First-principles data

formula & functional & mean atomic volume [A^3/atom] \\
\hline
zinc-blende SnC & optB88-vdW & 17.0 \\